Mg5ZnO6 (No. 10), sheared by +2.25% between the [001] and [100] axes | HSE06 | computed band gap E_g 5.2 eV
HfSnSSe3 (P3m1), -1% biaxial strain in the (0001) plane | PBE0 | computed band gap E_g 1.7 eV
LiFeC2O6 (No. 155) | SCAN | computed band gap E_g 1.2 eV
InBiGaAlSb4 (No. 5) | HSEsol | computed band gap E_g 0.0 eV
LaPd2Ga3 (P6/mmm) | LAK | computed band gap E_g 0.0 eV
Ge5SiN8 (No. 216) | HSE06@PBE | computed band gap E_g 3.0 eV
ZrWMo2N4 (No. 10), under an applied pressure of 3 GPa | LDA | computed band gap E_g 0.0 eV
Si3Ge2Sn (P3m1), +2% uniaxial strain along [1-100] | PBEsol | computed band gap E_g 0.0 eV